Computed values

[r²SCAN] amorphous oxide with a metal composition of In:Ga:Zn = 2:3:1, O atom (bonded to 2 In, 1 Ga and 1 Zn; to 2 In and 2 Ga without the defect; 1.62 Å from the defect) at an O vacancy (charge +2; the missing O was bonded to 1 In, 2 Ga and 1 Zn; nearest metals In at 2.0 Å, Ga at 2.0 Å, Zn at 2.2 Å, Ga at 2.4 Å and Ga at 3.4 Å) (remark: not checked against measurements; a learned potential made the glass; includes a lasting rearrangement of the glass; without the cell's charged background, about 0.2 eV higher per unit of positive charge; with the core hole its sign may differ): O 1s binding energy shift without final-state effects, relative to the O average in the defect-free film = 0.04 eV, defect-induced initial-state shift in the O 1s binding energy of the same atom = -0.18 eV
[r²SCAN] amorphous Ga-Zn mixed oxide with a molar Ga-to-Zn ratio of 1:5, O atom (bonded to 3 Zn; to 4 Zn without the defect; 3.25 Å from the defect) at interstitial H (charge +1; as a hydroxyl; nearest metals Zn at 2.4 Å, Ga at 2.5 Å, Zn at 2.6 Å, Zn at 2.6 Å and Zn at 2.8 Å) (remark: not checked against measurements; a learned potential made the glass; includes a lasting rearrangement of the glass; without the cell's charged background, about 0.2 eV higher per unit of positive charge; with the core hole its sign may differ): O 1s binding energy shift without final-state effects, relative to the O average in the defect-free film = -0.86 eV, defect-induced initial-state shift in the O 1s binding energy of the same atom = -0.60 eV